| compound | system | method | remark | attacked-B Bader charge [e] | Bader effective charge of the departing N atom [e] | Bader charge q of the Br from the incoming molecule [e] | q_Bader(transferred H) [e] |
|---|---|---|---|---|---|---|---|
| amorphous sp² network of BN | reaction B-N + HBr → B-Br + H-N of one molecule with one B-N bond, at the transition state for one representative 1.48 Å B–N bond, attacked B coordinated by 3 N, leaving N by 3 B at 105° and 108° to that bond | r²SCAN+rVV10 | the glass is a bond-switching model; the highest of 3 saddles | 1.94 | -1.96 | -0.49 | 0.44 |